Computed values

When monoclinic TlAuI2 in C2/m (-0.5% uniaxial strain along [001]) is calculated with WC, the calculated minimum vertical band gap is 2.100 eV. When tetragonal Ag2LaInSi in I4mm is calculated with PET-OMat-S (machine-learned potential), the ΔE_f is -0.37 eV per atom. When Be4Se3O in P-43m (+2% uniaxial strain along [110]) is calculated with GGA-PBEsol, the strain energy is 2.753 meV/atom and the uniaxial stress σ (positive in tension) is 3.154 GPa. We ran HSEsol on Sn7Si in R3m (+0.75% biaxial strain in the (11-20) plane) and found that its atomic volume is 32.5 A^3/atom.